Calculated properties

HfZrO4 in P21, Rh on Hf's site, an ordered alloy / DD-RSH-CAM / nearest-neighbor Rh-O distance (charge state +3): 1.91 Å / Rh dopant offset from the lattice site at q = +3: 0.19 Å / nearest-neighbor Rh-O distance (charge state +2): 1.86 Å / Rh dopant offset from the lattice site at q = +2: 0.37 Å / nearest-neighbor Rh-O distance (charge state +1): 1.87 Å / Rh dopant offset from the lattice site at q = +1: 0.34 Å
substitutional Cl at the N site in an amorphous HfO2 stack between TiN(001) electrodes, in the electrode's outer plane at interface 1, at a site bonded to 5 Ti, 8.6×10¹³ per cm² / HSE06 (remark: one site in one model; not checked against measurements) / formation energy at the Fermi energy of the electrode, using Cl2 and N2 molecules as chemical potential references: 1.58 eV
α-Al2O3 in R-3c, #167, H in an interstitial position neighboring a Zn substitutional on Al, charge -1, spin 1/2, about C3 symmetry, nucleus: Zn with 1 H at 1.77 Å and 6 O at 1.99 to 2.15 Å, part of the defect, 1.77 Å from the atom with the most spin / PBEsol on HSE06 geometries (remark: this charge is never the stable one) / ⁶⁷Zn electric quadrupole coupling e²qQ/h: 2.72 MHz / integrated spin magnetization in the atom's Voronoi volume: 0.037 electrons
S transport along the (11-24)/[1-100] symmetric tilt grain boundary in hexagonal close-packed Ru / RPBE (remark: the same calculation in r2SCAN missed its lab check) / E_seg relative to the most stable bulk Ru site (negative = bound): -2.21 eV
c-BN, Fe substitutional on B, charge 0, spin 5/2, about Td symmetry, nucleus: B with 4 N at 1.56 Å, 3.61 Å from the atom with the most spin, mean of 6 alike / HSE06 (remark: in a test radical the isotropic part was over 25% off the all-electron value) / smallest-magnitude ¹¹B A-tensor principal component: -0.54 MHz / intermediate-magnitude principal value of the ¹¹B hyperfine tensor: -0.58 MHz / ¹¹B principal hyperfine component Azz (largest in magnitude): 1.03 MHz / core-polarization contribution to the ¹¹B isotropic hyperfine coupling constant: 0.00 MHz
(111) surface of CaF2, ligand transfer F* + SiCl4 → Cl* + SiFCl3, which hands Cl to a top Ca atom (originally bonded to 7 F), 1.52 nm² cell / ωB97M-V//r²SCAN+rVV10 (remark: r2SCAN+rVV10 missed its lab check on barriers) / activation energy from the initial state: 0.40 eV
α-cristobalite SiO2(101) with 4.9 single silanols per nm², band of the O-H stretch of hydrogen-bonded OH bonded to Si (one mode per cell) at the reacting site after the step O-Ru(C5H5)* + HCOOH → O-Ru(O2CH)* + CpH (earlier: RuCp2 binds at O-H and loses Cp as CpH), 1.6 nm² cell / r²SCAN+rVV10 (remark: such values missed their lab check in r2SCAN+rVV10; the product may have lower forms) / harmonic frequency: 3470 cm-1 / harmonic frequency of the deuterated isotopologue (D replacing H): 2531 cm-1
monoclinic ZrO2 in P21/c, Mn on Zr's site, charge -1, spin 2, about C1 symmetry, nucleus: Mn with 6 O at 1.89 to 2.28 Å, part of the defect and with the most spin / HSE06 (remark: not checked against measurements) / ⁵⁵Mn quadrupole coupling constant CQ: -46.8 MHz / nuclear quadrupole coupling asymmetry η: 0.21
Mo(NH)F4_ads + H_ads → Mo(NH)F3_ads + HF_ads on Mo2N(001) (β phase, Mo/N-terminated) / r²SCAN+rVV10//rev-vdW-DF2 (remark: this method puts whole depositions too far uphill) / reaction energy with each species adsorbed separately: 1.11 eV
Ni2Al3 in P-3m1, Ta on Ni's site / r²SCAN / Ta Bader charge: -1.34 e / local magnetic moment on Ta: 0 μ_B / trace of the relaxation volume tensor: 16.4 Å³ / minimum Ta-Al distance: 2.54 Å / minimum Ta-Ni distance: 2.62 Å
gaseous BCl2(NH2), name: aminodichloroborane / binary-encounter-Bethe (BEB) theory on Hartree-Fock orbitals with an ωB97M-V threshold (remark: this method missed its lab check) / total electron-impact ionization cross section at the peak: 10.1 Å²
amorphous In-Ga-O with In:Ga = 1:5, O atom (bonded to 1 In and 3 Ga; to 1 In and 2 Ga without the defect; 3.77 Å from the defect) at an O vacancy with two H 4.0 and 5.8 Å away (charge +2; as one H on metal and a hydroxyl; the missing O was bonded to 3 Ga; the metals nearest to the vacant site are Ga at 2.1 Å, Ga at 2.2 Å, Ga at 2.6 Å, Ga at 2.8 Å and Ga at 3.0 Å) / LAK on r²SCAN geometries (remark: such values missed their lab check; a learned potential made the glass; includes a lasting rearrangement of the glass; the sign means little, as η is near 1) / ¹⁷O quadrupole coupling C_Q (eQV_zz/h): -1.93 MHz